amorphous Si3N4 with 4.3 NH2 and 4.3 NH per nm², reaction [C2H2N3]* + Ru(tmm)(CO)3 → [C2H2N3]Ru(tmm)(CO)2* + CO (Ru(tmm)(CO)3 = tricarbonyl(trimethylenemethane)ruthenium) at a full inhibitor layer of 1,2,4-triazole (bound by triazole + NH2* → C2H2N3* + NH3; 3.4 per nm²), less one molecule per cell,, 1.16 nm² cell, gas at 10 Pa; transition-state theory on rev-vdW-DF2//r2SCAN+rVV10 (remark: not checked against measurements; from a constrained structure, not a true saddle; its edge-sharing tetrahedra may be unusually reactive; one patch of a glass that a learned potential made; the slab has a lower form; with estimated vibrations); Arrhenius activation energy of the reaction from the adsorbed state (250 °C) 1.04 eV; log10 of the rate constant of the reaction from the adsorbed state in s⁻¹ (250 °C) 3.4; log10 of the reverse rate constant in s⁻¹ (250 °C) 11.6; log10 of the reaction probability per collision (250 °C) -8.5
alpha-Al₂O₃, Nb at the Al position, charge +2; HSE06 (partly with r2SCAN force constants) + T-matrix (remark: not checked against measurements; the defect's scattering is probably a little low; a weak resonance can come from the cell's size); resonant phonon-scattering frequency 4.3 THz
glassy In₂O₃, reaction In-O + HF → In-F + H-O of one molecule with one In-O bond, at one 2.05 Å bond picked for a low product, with the attacked In bonded to 5 O, and the leaving O to 3 In at angles of 100° and 141° to the bond; PBE0-D3(BJ) on r2SCAN+rVV10 geometries (remark: the same calculation in r2SCAN+rVV10 missed its lab check on reaction energies; a learned potential made the glass; other bonds change too; the search is unsure in glasses with a metal; the molecule falls apart with no barrier; the attacked bond doesn't fully break); reaction energy (from the free gas and the empty glass, negative if favourable) -1.24 eV
rock salt-type GaN:Zn,Si (25% Zn, 25% Si, relative to all cations), stress-free, one quasi-random Ga24Zn12Si12N48 cell; HSE06 on r2SCAN+rVV10 geometries (remark: this method missed its lab check); calculated band gap (counting any defect levels) 2.35 eV
elementary step *Mo((CH₃)₃CN)(N(CH₃)₂) → *Mo(N(CH₃)₂) + *(CH₃)₃CN over Mo(111); harmonic transition-state theory on RPBE//rev-vdW-DF2; log10 of the forward rate constant in s⁻¹ (200 °C) -1.4; log10 of the forward rate constant in s⁻¹ (300 °C) 1.0; log10 of the forward rate constant in s⁻¹ (400 °C) 2.8; log10 of the backward rate constant in s⁻¹ (300 °C, per site at unit coverages) 5.1
monoclinic HfO2 (P21/c), interstitial Mo, net spin 1 μB at charge -1 and 0 μB at charge -2; HISS (remark: such values missed their lab check); vertical photoionization energy (electron release from charge -2) 1.42 eV
WO3 (P21/c), Sn on W's site; DFT-HSE06 (remark: the host's gap is unsure); transition level above valence band (-2/-3) 2.80 eV; transition level below conduction band (-2/-3) 0.31 eV
C₂H₅* → C₂H₄* + H* on Si-terminated TiSi(210) (b < c < a); RPBE//rev-vdW-DF2 (remark: not checked against measurements); reaction energy (each species adsorbed separately) 0.59 eV
InGaZnO4 (R3m) with Y on 25% of the Ga sites (3.1×10²¹ cm⁻³), crystal with Ga and Zn in separate layers, periodic array of neutral dopants, at the undoped r2SCAN lattice, no spin-orbit coupling; LAK on r2SCAN geometries (remark: not checked against measurements); shift of the valence band edge on doping (aligned at the host's cores) 0.014 eV; spectral weight kept by the valence band edge 94 %; share of the valence band edge on Y 0.6 %; shift of the conduction band edge on doping (aligned at the host's cores) 0.197 eV; spectral weight kept by the conduction band edge 88 %; share of the conduction band edge on Y 3.1 %
the second intermediate in the aqueous cleavage of the Ge-O bond of GeCl3-OGeH3 (a cluster model of GeO2) by HF2⁻, 3 further explicit waters, etchant at 1 mol/L, associative path; at this point: adduct; B3LYP-D4/C-PCM; Ge-O distance (bond to the leaving group) 1.876 Å; Ge-F distance (new bond) 1.865 Å; angle between the new bond and the bond to the leaving group 88 degrees
H-Ge(111) surface with each top Ge atom singly terminated, etch step (*Ge)2GeF2 + HF(g) + NH3(g) → (*Ge)GeF3 + *GeH + NH3(g) (HF breaking the Ge-Ge back bond, with NH3 as the proton's relay; once the site has reacted with 1 HF), 1.25 nm² cell; transition-state theory on HSE06-D3(BJ)//r2SCAN+rVV10 with a ωB97M-V cluster correction (remark: r2SCAN+rVV10 missed its lab check on barriers); log10 of the rate constant of crossing the barrier in s⁻¹ (from the adsorbed state, 25 °C) -12.6; log10 of the rate constant of crossing the barrier in s⁻¹ (from the adsorbed state, 250 °C) -2.2; log10 of the rate constant of crossing the barrier in s⁻¹ (from the adsorbed state, 600 °C) 3.4
gaseous Hf(OH)⁻, anion of: hydroxohafnium; ωB97M-V//ωB97X-D3(BJ) (remark: an electronic state is unsure; more diffuse functions might bind the anion more; the ion is at best metastable); ground-state spin multiplicity 3
Sm-doped tetragonal (P42/nmc) Hf₀.₅Zr₀.₅O₂ with Sm on 12.5% of cation sites and compensating vacancies on 3.12% of O sites, stress-free, one quasi-random Hf14Zr14Sm4O62 cell; DFT-HSE06 (remark: not checked against measurements; the tetragonal cell is distorted, and is tetragonal only on average; nearer to cubic than to tetragonal; 4f levels left out); calculated band gap (counting any defect levels) 5.64 eV
bilayer of a-Al₂O₃ on top of a-In₃GaZn₂O₈, Al atom (bonded to 4 O at 1.74 to 1.88 Å; 2.7 Å from the defect's centre; 5.0 Å into the amorphous Al2O3 from the interface) at an O vacancy with added N (charge +1; 5.2 Å into the amorphous Al2O3 from the interface) in a stack; r2SCAN ΔSCF on HSE06 geometries (remark: atoms' shifts narrowly missed their lab check; one small model of the interface; includes a wider rearrangement of the stack; the frozen core made Al's shifts 12% off in test molecules); core-level Al 2p binding-energy shift (relative to the same atom without the defect) 0.49 eV
gas-phase reaction Al(N(CH3)2)(C2H5)2 → Al(N(CH3)2)(C2H5) + C2H5; rev-vdW-DF2//PBE0-D3(BJ) (remark: not checked against measurements); reaction enthalpy at 298 K 298.7 kJ/mol
amorphous oxide with a metal composition of In:Ga:Zn = 2:2:1, O atom (bonded to 1 Ga and 3 Zn; 3.99 Å from the defect) at interstitial H (charge +1; as a hydroxyl; nearest metals Ga at 2.5 Å, Zn at 2.6 Å, In at 2.8 Å, In at 2.8 Å and In at 3.0 Å); DFT-r2SCAN (remark: not checked against measurements; a learned potential made the glass; without the cell's charged background, about 0.2 eV higher per unit of positive charge; with the core hole its sign may differ); initial-state O 1s binding-energy shift (relative to its element's mean in the defect-free film) 0.57 eV; initial-state O 1s binding-energy shift (relative to the same atom without the defect) 0.19 eV
amorphous SiO₂ with 4.1 OH per 100 Å² of surface, reaction Ru(chd)(CO)3 → Ru(chd)(CO)2* + CO (Ru(chd)(CO)3 = tricarbonyl(1,3-cyclohexadiene)ruthenium) at a full inhibitor layer of (dimethylamino)trimethylsilane (bound by SiMe3(NMe2) + H* → SiC3H9* + C2H7N; 2.8 per nm²), 1.45 nm² cell, gas at 10 Pa; transition-state theory on HSE06-D3(BJ)//r2SCAN+rVV10 (remark: not checked against measurements; from a constrained structure, not a true saddle; one patch of a glass that a learned potential made; the slab has a lower form; with estimated vibrations); Arrhenius activation energy of the reaction from the adsorbed state (250 °C) 2.22 eV; log10 of the rate constant of the reaction from the adsorbed state in s⁻¹ (250 °C) -7.5; log10 of the reaction probability per collision (250 °C) -21.1
the reaction CH3N(CH)CHCHNCH3* → CH3NCHCH* + CH3NCH* on Co/Si-terminated CoSi(100); harmonic transition-state theory on RPBE//rev-vdW-DF2; log10 of the forward rate constant in s⁻¹ (200 °C) -2.1; log10 of the forward rate constant in s⁻¹ (300 °C) 0.5; log10 of the forward rate constant in s⁻¹ (400 °C) 2.3; log10 of the backward rate constant in s⁻¹ (300 °C, per site at unit coverages) -3.3
Ru(EtCp)2 adsorbed on bare cubic TaN(100), distorted, coverage 0.65 per nm², intact; r2SCAN+rVV10 (remark: the thin slab distorts; the surface is metastable, as it has a lower form); deformation energy of the surface 0.04 eV; deformation energy of the adsorbate 0.02 eV; interaction energy of the deformed adsorbate and surface -1.23 eV; nonlocal dispersion term of the adsorption energy -0.75 eV
organosilicate glass (SiCOH) in porous form (methyl:Si = 2:3, cell formula Si₂₇C₁₈O₄₅H₅₄), one HCl molecule, at one cell's lowest site, centred 3.01 Å from the nearest atom of the undisturbed glass, closest contact H to O 1.78 Å; r2SCAN on r2SCAN+rVV10 geometries (remark: not checked against measurements; the glass is a bond-switching model); solution energy (from the free gas, negative if bound) -0.29 eV
amorphous InGaO_x (In/Ga = 2/1), In atom (bonded to 6 O; 3.75 Å from the defect) at an O vacancy holding two H (charge 0; as two H on metals; the missing O was bonded to 3 In and 1 Ga; nearest metals Ga at 1.9 Å, In at 2.2 Å, In at 2.3 Å, In at 2.5 Å and In at 3.4 Å); DFT-r2SCAN (remark: such values missed their lab check, which had only other elements; a learned potential made the glass); quadrupole coupling C_Q of ¹¹⁵In 127 MHz; field-gradient asymmetry η 0.15
CHCCHCHCCH(a) → CHCCHCHCC(a) + H(a) on the Ru(101̄1) facet; optB88-vdW//rev-vdW-DF2 (remark: not checked against measurements); reaction energy (each species adsorbed separately) -0.30 eV
α-PbO₂-type polymorph of TiO₂ with 1 Sr-for-Ti and 2 F-for-O substitutions in 16 f.u., lowest arrangement found, stress-free, space group C2; r2SCAN+rVV10 (remark: not checked against measurements; the α-PbO2-type cell is partly reconstructed; the α-PbO2-type cell's phonons weren't tested); mean bond length of Ti 1.937 Å; effective coordination number of Ti 5.4; mean bond length of Sr 2.308 Å; effective coordination number of Sr 6
wurtzite AlN with Ca on 8.33% of the cation sites and Si on 8.33% of the cation sites, stress-free, one quasi-random Al40Ca4Si4N48 cell; DFT-PBEsol (remark: not checked against measurements); lattice constant a 3.149 Å; lattice constant c 5.041 Å
amorphous oxide with a metal composition of In:Ga:Zn = 1:1:2, O atom (of a hydroxyl; neighbours Zn at 2.01 Å (which has 4 O), Zn at 2.08 Å (5 O), In at 2.36 Å (6 O); H at 0.970 Å; 0.97 Å from the defect) at interstitial H (charge +1; as a hydroxyl; nearest metals Zn at 2.4 Å, Zn at 2.6 Å, Zn at 2.9 Å, In at 2.9 Å and In at 3.4 Å); HSE06 on r2SCAN geometries (remark: such values missed their lab check; a learned potential made the glass); quadrupole coupling C_Q of ¹⁷O -6.80 MHz; field-gradient asymmetry η 0.23
Rh single atom + V_S(top) + V_S(bottom), nearest pair, in free-standing 1T-ZrS₂ monolayer; RPBE on r2SCAN+rVV10 geometries (remark: the same calculation in r2SCAN+rVV10 missed its lab check; the empty opening is metastable); binding energy (at its deepest site, against the free atom, positive if bound) 5.18 eV; energy relative to the free atom (at the transition state for passing through) -4.16 eV; energy relative to an adatom on the pristine sheet (at its deepest site) -1.21 eV; energy relative to an adatom on the pristine sheet (at the transition state for passing through) -0.19 eV
Al₂O₃ on GaAs(001) (As-term.), As atom (bonded to 1 H at 1.55 Å and 2 Ga at 2.47 to 2.52 Å; 0.7 Å into the GaAs from the interface) in a stack; PBEsol ΔSCF on HSE06 geometries (remark: atoms' shifts narrowly missed their lab check; one small model of the interface); core-level As 3d binding-energy shift (relative to the mean line inside the GaAs) 0.19 eV; initial-state part of the As 3d shift (relative to the mean line inside the GaAs) -0.03 eV; final-state (screening) part of the As 3d shift (relative to the mean line inside the GaAs) 0.22 eV
gaseous AlH3(AsH3), name: (arsine)trihydridoaluminium; binary-encounter-Bethe (BEB) theory on Hartree-Fock orbitals with an ωB97M-V threshold (remark: not checked against measurements); total electron-impact ionization cross section at 12 eV 0.720 Å²; total electron-impact ionization cross section at 15 eV 2.21 Å²; total electron-impact ionization cross section at 20 eV 4.96 Å²; total electron-impact ionization cross section at 30 eV 8.07 Å²; total electron-impact ionization cross section at 50 eV 9.76 Å²; total electron-impact ionization cross section at 70 eV 9.64 Å²
MoSe₂ (bottom)/H-WSTe (top) bilayer with AbA CaC stacking and Te-W-S planes in ascending order, sites lettered from the bottom, anions in capitals, strained to a common lattice; rev-vdW-DF2 (remark: not checked against measurements; sensitive to the choice of valence shells); energy relative to AbA BcB stacking -9.82 meV per unit cell; interlayer spacing between the facing atomic planes 3.326 Å
uncovered TiN(100) compared with amorphous HfO₂ having an OH density of 6.7 nm⁻², initial uptake of MoO2Cl2 after the inhibitor acetylacetone (enol) (100 Pa; a full layer wherever it stays), precursor at 10 Pa; transition-state theory on r2SCAN+rVV10 (no better than guessing on published processes) (remark: this method missed its lab check on sticking probabilities; first steps on ideal surfaces, not a film's selectivity; one patch of a glass that a learned potential made; this approach missed its lab check on selectivity; uptake on HfO2 is rough); log10 of the uptake rate on TiN(100) over that on HfO2 (250 °C) -2.0
CH₂NCH adsorbed on the Mo/N-terminated (001) surface of β-Mo₂N; RPBE//rev-vdW-DF2 (remark: the same calculation in rev-vdW-DF2 missed its lab check; the program warned about an electronic state); formation energy (against CH4(g), NH3(g) and H2(g)) 2.58 eV
B-Ta₂O₅, Cu interstitial defect; DD-RSH-CAM (remark: a lower state may be missing; this method missed its lab check on levels); zero phonon line (hole capture at charge +1) 4.21 eV; relaxation energy (hole capture at charge +1) 1.36 eV; mean phonon energy (hole capture at charge +1) 54 meV; classical barrier to nonradiative capture (hole capture at charge +1) 1.49 eV; emission peak if radiative (hole capture at charge +1) 2.85 eV; emission width at 300 K (hole capture at charge +1) 0.72 eV